When Zr4Ti4Ag3Hg in I4mm is calculated with r2SCAN+SOC, the ΔH_f is -0.09 eV/atom. When CaAl2SnO6 in P-3m1 is calculated with DFT (LDA) (remark: doubtful: it includes the strain energy of another functional's geometry), the ΔH_f is -2.79 eV/atom. We ran DFT (LDA) on BaIn2B2O7 in Cmcm (remark: doubtful: it includes the strain energy of another functional's geometry) and found that its ΔH_f is -2.43 eV/atom. When AgCdSbS₄ in C2 (C2 ordering) is calculated with hybrid DFT (HSE06), the ΔH_f is -0.10 eV/atom. When HfWSi2C4 in P3m1 (P3m1 order with 30% unlike pairs) is calculated with hybrid DFT (HSE06) (remark: doubtful: it includes the strain energy of another functional's geometry), the ΔH_f is 0.14 eV/atom. When Cs₂InF₅ in P4/mmm is calculated with hybrid DFT (HSE06), the ΔH_f is -2.82 eV/atom. We ran DFT (r2SCAN) on dihafnium sulfide in P6₃/mmc and found that its ΔH_f is -1.18 eV/atom. We ran r2SCAN+D3(BJ) on C6H8In2O4 in P-1 and found that its ΔH_f is -0.54 eV/atom. We ran DFT-PBEsol on FePTe in P2₁/c and found that its ΔH_f is -0.49 eV/atom. We ran PET-OMAD-S (machine-learned potential) on Ga4Al4As6BiSb in Pm and found that its ΔH_f is -0.23 eV/atom. When VFe3 in I4/mmm is calculated with DFT-PBEsol (remark: doubtful), the ΔH_f is -0.04 eV/atom. We ran hybrid DFT (HSE06) on SrTaB₄ in P6/mmm (remark: doubtful: it includes the strain energy of another functional's geometry) and found that its ΔH_f is -0.41 eV/atom. When Zr2Ir2SnAl in P-6m2 is calculated with r2SCAN+rVV10 (remark: doubtful: it includes the strain energy of another functional's geometry), the ΔH_f is -0.78 eV/atom. We ran PET-OMat-S (machine-learned potential) on SrMgCdSi₂ in P4₂/mmc and found that its ΔH_f is -0.29 eV/atom. We ran DFT (r2SCAN) on Mn₂NiAl₃ in P4/mmm and found that its ΔH_f is -0.45 eV/atom. When KTi2NbO6 in C2/m is calculated with DFT (r2SCAN), the ΔH_f is -2.88 eV/atom.